First-principles data

Task: estimate the harmonic transition-state theory on optB88-vdW//rev-vdW-DF2 result for the reaction CH3OH* → CH3O* + H* on Ir(111) precovered with 2.9 CH2CHCH2 per nm² (1.03 nm² cell) (remark: the same calculation in rev-vdW-DF2 missed its lab check on clean surfaces' barriers; any barrier to entering the layer is left out).
Answer: log10 of the reaction probability per collision from the gas (300 °C, if the layer doesn't block it) -3.0

Task: estimate the G0W0@ωB97X-D3(BJ)//ωB97X-D3(BJ) result for gaseous SiCpCl3 (name: trichloro(cyclopentadienyl)silane).
Answer: binding energy of occupied level 7 (counted from the highest, with levels of like energy grouped) 13.3 eV, binding energy of occupied level 8 (counted from the highest, with levels of like energy grouped) 13.6 eV, binding energy of occupied level 9 (counted from the highest, with levels of like energy grouped) 14.3 eV, binding energy of occupied level 10 (counted from the highest, with levels of like energy grouped) 14.6 eV, binding energy of occupied level 11 (counted from the highest, with levels of like energy grouped) 15.1 eV and binding energy of occupied level 12 (counted from the highest, with levels of like energy grouped) 17.3 eV

Q: What does r2SCAN molecular dynamics give for one impact of a neutral 25 eV Ar atom on clean (100) surface of germanium with buckled dimers in a p(2×2) arrangement (θ_i = 0° from the normal, aim point 0.1 Å off the topmost Ge, impact parameter b = 0.10 Å (top Ge) and 1.87 Å (Ge, 1.6 Å deep), T_slab = 0 K, depth = 0 at the topmost host atom, positive downward) (remark: one trajectory, not a mean)?
A: The gain in potential energy (at 54.9 fs) is 2.32 eV, the gain in potential energy (at 74.8 fs) is 10.32 eV, the gain in potential energy (at 116.4 fs) is 10.24 eV and the gain in potential energy (at 494.4 fs) is 10.36 eV.

Task: estimate the rev-vdW-DF2//r2SCAN+rVV10 result for the reaction In(CH3)2* → InCH3* + CH3* (decomposition of an adsorbed fragment; the group's CH3 moves to a surface Al atom that is three or more bonds from its site, and its In atom bonds to a surface N atom that is two bonds from its site) at two bonded surface atoms (Al-H and N-In(CH3)2) on (10-10)-oriented AlN surface, otherwise free of adsorbates (lateral cell size 1.23 nm²) (remark: r2SCAN+rVV10 missed its lab check on barriers; the saddle may be that of another motion).
Answer: activation barrier 0.10 eV and reverse barrier 0.38 eV

Q: What does DFT (r2SCAN) give for a nearest-neighbor Te_As–H_i pair in AlAs (charge 0, atom: Al with 1 H at 1.67 Å, 3 As at 2.43 Å and 1 Te at 3.13 Å, 1.7 Å from the defect)?
A: The Bader charge of Al (ground state) is 2.04 e and the change in the Bader charge of Al (from the perfect crystal) is 0.05 e.

Task: estimate the HSE06 ΔSCF on r2SCAN+rVV10 geometries result for an O atom (in a molecule with no bond to the surface; bonded to C and Si; one of 4 alike) of intact adsorbed Si(OEt)4 on β-Si3N4(0001) with 6.0 NH2 and 6.0 NH per nm² (coverage 0.67 per nm²) (remark: not checked against measurements).
Answer: core-level O 1s binding-energy shift (relative to O bonded to C and Si in gaseous Si(OEt)4) -0.52 eV

Task: estimate the PBEsol on r2SCAN+rVV10 geometries result for a shorted capacitor of polar (Pca21) Hf0.5Zr0.5O2 (001) between W(110) electrodes (8 cation planes thick, ordered alloy, bcc W strained to fit the film, single domain, polarization counted from cubic fluorite, with Ge in place of all the outermost cations at its top interface, polarized away from the top interface) (remark: the same calculation in HSE06 missed its lab check; an interface reacted).
Answer: electron barrier (interface that the polarization points away from) 2.39 eV, electron barrier (interface that the polarization points toward) 1.75 eV, hole barrier (interface that the polarization points away from) 1.69 eV and hole barrier (interface that the polarization points toward) 2.32 eV

Q: What does RPBE give for an ordered alloy with Si on 1 of 8 Ga sites in GaN (P63mc) (wurtzite structure, neutral Ga7SiN8 cell of symmetry P3m1, in tension along [0001], other stresses relaxed)?
A: The true tensile stress (at 10.9% tensile strain) is 18.7 GPa and the true tensile stress (at 12.5% tensile strain) is 18.2 GPa.

Q: What does DFT (r2SCAN) give for a nearest-neighbor Li_Zn–N_O pair in ZnGaInO4 (P2/m) (cation-ordered structure, O site coordinated by 2 Ga + 2 Zn (mean distance 2.03 Å), total magnetic moment 1 μB for q = -1 and 0 μB for q = -2) (remark: the pair isn't bound at some charges; one charge would lose its carrier to a band)?
A: The mass-weighted displacement ΔQ between the charge states (-1/-2) is 5.64 amu^½ Å and the largest displacement of an atom between the charge states (-1/-2) is 0.46 Å.

Q: What does r2SCAN+rVV10 give for the band of the Hf-N stretch of N bonded to two C and Hf (mixed with the rock of CH3 bonded to C; the higher in wavenumber of 2 such; one mode per cell) at the reacting site before the step O-H* + O-Hf(NEtMe)3* → (O)2Hf(NEtMe)2* + HNEtMe (earlier: Hf(NEtMe)4 binds at O-H and loses NEtMe as HNEtMe) on amorphous SiO2 slab bearing 4.1 OH per square nanometer of surface (A_cell = 1.5 nm²) (remark: not checked against measurements; one small patch, and a learned potential made the glass)?
A: The infrared intensity (per cell, field normal to the surface) is 13 km/mol.

Q: What does LAK on r2SCAN geometries give for an O atom (bonded to 1 Ga and 3 Zn at 1.90 to 1.98 Å) in a-Ga-Zn-O (cation ratio Ga:Zn = 1:1) (defect-free, melt-quenched sample 6) (remark: such values missed their lab check; a learned potential made the glass)?
A: The quadrupole coupling C_Q of ¹⁷O is 2.53 MHz.

Task: estimate the r2SCAN on HSE06 geometries result for a defect pair of Au on a lattice site and vanadium in an interstitial position in Si (charge -1, spin 3/2, about C3v symmetry, nucleus: Si with 4 Si at 2.32 to 2.43 Å and 1 V at 2.49 Å, 2.49 Å from the atom with the most spin, mean of 3 alike) (remark: sensitive to the k-mesh).
Answer: net spin on the atom (in its Voronoi cell) 0.080 electrons

Q: What does r2SCAN with semicore states give for an O atom (bonded to 1 Ga and 3 Zn at 1.86 to 2.10 Å) in a-InGaZnO (In:Ga:Zn = 1:1:4) (defect-free, melt-quenched sample 5) (remark: such values missed their lab check; a learned potential made the glass)?
A: The quadrupole coupling C_Q of ¹⁷O is 4.22 MHz.

Task: estimate the HSE06 on r2SCAN geometries result for an In atom (bonded to 6 O; 2.71 Å from the defect) at interstitial H (charge +1; as a hydroxyl; nearest metals Ga at 2.4 Å, In at 2.6 Å, In at 2.7 Å, In at 2.9 Å and Ga at 3.1 Å) in a-In-Ga-O (cation ratio In:Ga = 1:2) (remark: such values missed their lab check, which had only other elements; a learned potential made the glass).
Answer: quadrupole coupling C_Q of ¹¹⁵In 220 MHz

Task: estimate the HSE06 ΔSCF result for an O atom (bonded to 2 Si at 1.58 to 1.61 Å with an angle of 147°; 3.0 Å from the defect's centre; 2.6 Å into the amorphous Si2N2O from the interface) at a Si dangling bond (backed by two N and one O) with added F (charge 0; 3.2 Å into the amorphous Si2N2O from the interface) in a stack of Si2N2O film on the Si(001) substrate (remark: atoms' shifts narrowly missed their lab check; one small model of the interface).
Answer: core-level O 1s binding-energy shift (relative to the same atom without the defect) -0.20 eV

Q: What does DFT-PBEsol give for a 4-atom Zn cluster on Ru(0001), with a full layer of H in fcc hollows (unreacted with the surface) (remark: the same calculation in r2SCAN+rVV10 missed its lab check; a larger cell may hold a lower, longer shape)?
A: The energy of the heaped or upright form less the flat-lying form is 0.46 eV.

Q: What does CCSD(T)//ωB97X-D3(BJ) give for the gas-phase protolysis Ni(CH2CHCH2)2 + CH3SH → Ni(CH2CHCH2)(CH3S) + CH3CHCH2 (remark: the same calculation in ωB97M-V missed its lab check on transition metals' reaction enthalpies; a large T1 diagnostic)?
A: The reaction enthalpy at 298 K is 11.4 kJ/mol.

Q: What does DFT-PBEsol give for interstitial Mn diffusion in MgO (path: the lowest for long-range travel, charge +2) (remark: a rival form or path lies close; the supercell may bias an open shell's anisotropy; not checked against measurements)?
A: The slope of the migration barrier with tensile biaxial strain in the (001) plane (minimum over orientations) is -279 meV/%, the slope of the migration barrier with tensile biaxial strain in the (001) plane (maximum over orientations) is 132 meV/%, the slope of the migration barrier with tensile strain under uniaxial stress along [110] (minimum over orientations) is -151 meV/% and the slope of the migration barrier with tensile strain under uniaxial stress along [110] (maximum over orientations) is 62 meV/%.

Task: estimate the r2SCAN+rVV10 result for a surface Ti atom (bonded to 6 Si, and to N, O and C of the adsorbate; level with the adsorbate-free surface's top heavy atom) beside reacted Co(CO)3(NO) (split into C3CoO3 (on Si and Ti), N (on Si and Ti) and O (on Si and Ti)) on TiSi2(001) (Strukturbericht C54, clean surface) (surface coverage 0.64 nm⁻²) (remark: the thin slab distorts; the surface is metastable, as it has a lower form; other products may be lower).
Answer: shortest bond length Ti-Si 2.57 Å, longest bond length Ti-Si 2.91 Å, bond length Ti-N (to the adsorbate) 2.06 Å, bond length Ti-O (to the adsorbate) 2.43 Å and bond length Ti-C (to the adsorbate) 2.59 Å

Q: What does PBEsol at r2SCAN's lattice give for a nearest-neighbor B_C–Mg_C pair in diamond (C) (charge 0, Cs but nearly C3v symmetry, local vibrational mode: the 2nd highest of 2)?
A: The harmonic wavenumber is 1358 cm-1.

Q: What does DFT (r2SCAN) give for a Zn atom (bonded to 4 O; to 5 O without the defect; 2.65 Å from the defect) at interstitial H (charge -1; as a hydroxyl; nearest metals Zn at 2.3 Å, In at 2.5 Å, Zn at 2.6 Å, In at 2.8 Å and In at 2.8 Å) in a-InGaZnO (In:Ga:Zn = 2:1:3) (remark: such values missed their lab check; a learned potential made the glass; it may ionize in a larger cell; metals trap two of the electrons, and in HSE06 such forms are almost never as stable as charge +1)?
A: The quadrupole coupling C_Q of ⁶⁷Zn is 34.5 MHz and the field-gradient asymmetry η is 0.55.

Q: What does hybrid DFT (HSE06) give for Cu_i in cubic Sc2O3 (Ia-3) (at the global minimum of its migration energy profile) (remark: a rival form or path lies close; not checked against measurements)?
A: The relaxation volume (charge +2, Fermi level at the valence band top) is 8.7 Å³ and the relaxation volume (charge +2, Fermi level at the conduction band bottom) is 11.3 Å³.

Task: estimate the RPBE//rev-vdW-DF2 result for the reaction CH2N* → CH2* + N* on Al-terminated NiAl(100).
Answer: activation barrier from the adsorbed reactant 1.39 eV

Q: What does PBE0-D3(BJ)//ωB97X-D3(BJ) give for the gas-phase reaction VOCl3 + HN(CH3)2 → VO(N(CH3)2)Cl2 + HCl (remark: the same calculation in ωB97M-V missed its lab check on transition metals' reaction enthalpies)?
A: The reaction enthalpy at 298 K is -19.5 kJ/mol.